DFT results

## SnSi7C2Ge6 [#44], neutral Sn antisite on the Si site (Sn(Si)) (next to 2 C and 2 Ge), 32-atom cell
GFN1-xTB (tight binding) results
density of states within about 0.4 eV of the Fermi level: 0.316 states/eV per atom

## NbW3Mo8 [Cmmm]
SCAN+rVV10 results
density of states within about 0.4 eV of the Fermi level: 0.526 states/eV per atom

## TiSi2 [#153], Al atom occupying a Ti lattice site (Al(Ti)), 1 in 9
SCAN+rVV10 results
remark: doubtful: the average over energy may be far from the value at the Fermi level itself, and can even change the other way
density of states within about 0.4 eV of the Fermi level: 0.375 states/eV per atom

## Ga3AlN2As2 [#8]
r²SCAN results
density of states within about 0.4 eV of the Fermi level: 0.098 states/eV per atom

## EuGe2-type BaSi2, Na atom occupying a Ba lattice site (Na(Ba)), 5.56% Na
GGA-PBEsol results
density of states within about 0.4 eV of the Fermi level: 0.355 states/eV per atom

## Hf4AlC2Se [#187], Br atom occupying a Se lattice site (Br(Se)), 1 in 4
r²SCAN results
density of states within about 0.4 eV of the Fermi level: 0.243 states/eV per atom

## HfNi2Cu [#139], Sc atom occupying a Hf lattice site (Sc(Hf)), 1 in 8
GGA-PBEsol results
density of states within about 0.4 eV of the Fermi level: 0.411 states/eV per atom

## IrSn2 [Fm-3m], Sb substituting for Sn, 1 in 16
r²SCAN+D3(BJ)+SOC results
density of states within about 0.4 eV of the Fermi level: 0.371 states/eV per atom

## Ge2Si5C5 [#156], neutral Si self-interstitial (Si(i)), 48-atom cell
GGA-PBEsol results
density of states within about 0.4 eV of the Fermi level: 0.110 states/eV per atom

## BaZn3P3 [#223], neutral P antisite on the Zn site (P(Zn)), 28-atom cell
vdW-DF results
density of states within about 0.4 eV of the Fermi level: 0.125 states/eV per atom

## Mo2NiAl9 [P1], neutral Al vacancy (site 1 of 5), 36-atom cell
HSE results
density of states within about 0.4 eV of the Fermi level: 0.348 states/eV per atom

## Mo3Pb [#223]
r²SCAN results
density of states within about 0.4 eV of the Fermi level: 0.611 states/eV per atom

## ZrTiSe3Te [#6], As atom occupying a Te lattice site (As(Te)) (next to 2 Ti and 1 Zr), 1 in 4
rVV10 results
density of states within about 0.4 eV of the Fermi level: 0.371 states/eV per atom

## Ti2Ni2Al [#127], Ag atom occupying a Ni lattice site (Ag(Ni)), 1 in 12
HSE results
density of states within about 0.4 eV of the Fermi level: 0.445 states/eV per atom

## TiMoSe2Te2 [#156], As atom occupying a Se lattice site (As(Se)) (next to 3 Ti), 1 in 8
rev-vdW-DF2 results
density of states within about 0.4 eV of the Fermi level: 0.417 states/eV per atom

## CaNb23Au8 [I-4m2]
GGA-PBEsol results
density of states within about 0.4 eV of the Fermi level: 1.078 states/eV per atom